Crystal & Space group & Case & Method & Remark & Result \\
\hline
Sc4RuCu2Ga & R-3m & (10-10) surface, 6.6 Å film & BEEF-vdW & - & density of states within about 0.2 eV of the Fermi level 0.777 states/eV per atom \\
Co2Al5 & P63/mmc & Fe substituting for Co (6-fold site), 1 in 8 & r2SCAN+rVV10 & - & substitution energy 1.18 eV \\
CrAsTe & P2_13 & - & DFT (PBEsol) & without LO-TO splitting & highest zone-center phonon frequency 257 cm⁻¹ \\
ScSb3Se3Te3 & Cm & neutral Te vacancy (site 1 of 3), 30-atom cell, from the pure elements & r2SCAN+D3(BJ) & - & formation energy 1.65 eV \\
Mn3Fe4Pd3Ni4 & P4mm & - & BEEF-vdW & - & density of states within about 0.4 eV of the Fermi level 0.872 states/eV per atom; spin polarisation near the Fermi level -63.27 %; largest spin moment on one atom 3.807 μB \\
NbVC & P3m1 & neutral Nb monovacancy (v_Nb) (site 1 of 3), periodic cell with 36 atoms & HSE06 hybrid DFT & - & density of states within about 0.4 eV of the Fermi level 0.393 states/eV per atom \\
HfTiNb2Ge2 & I4mm & - & PET-OMat-S (machine-learned potential) & - & volume 17.9 Å³ per atom \\
Hf3ZrIn3 & P6_3/m & (0001) slab, film thickness 5.0 Å & DFT (PBEsol) & - & work function 4.05 eV \\
SrAg3Ga2 & P6/mmm & neutral Sr interstitial, 36-atom cell, from the pure elements & WC & doubtful: it includes the strain energy of another functional's geometry & formation energy 1.43 eV \\
Mg3S2Se & Immm & (100) slab, film thickness 3.7 Å & HSE12s & doubtful: it includes the strain energy of another functional's geometry & surface energy 0.63 J/m² \\
BeZnTe2 & Cm & - & SCAN+rVV10 & doubtful: it includes the strain energy of another functional's geometry & formation energy -0.43 eV per atom \\
Al2PSb & I-42d & (110) slab, film thickness 10.3 Å & DFT-LDA & - & ionization potential 5.43 eV \\
TiCuB & Cmcm & (001) slab, film thickness 6.0 Å & DFT-LDA & doubtful: it includes the strain energy of another functional's geometry & surface energy 3.27 J/m² \\
CoPSe & Pca21 & (100) surface, 11.0 Å film & r2SCAN meta-GGA & - & electron affinity 4.88 eV \\
RbTaSBr4 & C2 & neutral Br-on-S antisite (Br_S), periodic cell with 28 atoms & r2SCAN0 & - & theoretical gap between filled and empty levels 2.055 eV; net spin moment of the cell 1 μB; largest spin moment on one atom 0.529 μB \\
Ba2MgB2S6 & C2/m & (100) surface, 5.0 Å film & r2SCAN meta-GGA & - & electron affinity 1.81 eV \\
Rb2PdO2 & Cmc2_1 & (010) slab, film thickness 16.8 Å & WC & doubtful: it includes the strain energy of another functional's geometry & surface energy 0.65 J/m² \\
RhPt3 & I4/mmm & - & HSE06 hybrid DFT & doubtful: it includes the strain energy of another functional's geometry & formation energy -0.01 eV per atom \\
Ru4Ir & P-6m2 & Pd atom occupying a Ru lattice site (Pd_Ru) (site 1 of 5), x_Pd = 4.17% & r2SCAN meta-GGA & - & density of states within about 0.4 eV of the Fermi level 0.828 states/eV per atom \\
VNbO4 & C2/m & (001) slab, film thickness 18.7 Å & DFT (PBEsol) & - & surface energy 0.78 J/m² \\
LiLa2ReO6 & P21/c & (010) surface, 5.7 Å film & DFT (PBEsol) & - & net magnetic moment 0.00 μB per atom \\
YbNi4P2 & P4_2/mnm & neutral P monovacancy (V_P), 28-atom cell, chemical potentials of the pure elements & DFT (PBEsol) & - & formation energy 3.53 eV \\
Ta2Co3Au2 & R-3m & - & DFT (PBEsol) & - & lowest optical phonon at the zone centre (negative if imaginary) 86.55 cm⁻¹ \\
TiTaNiAu & P4mm & Cu substituting for Ni, 1 in 8 & r2SCAN meta-GGA & - & lattice constant a 3.200 Å; lattice constant c 6.044 Å; mean distance from the doped site to its 14 nearest neighbours 2.877 Å; change in volume per atom 0.285 % \\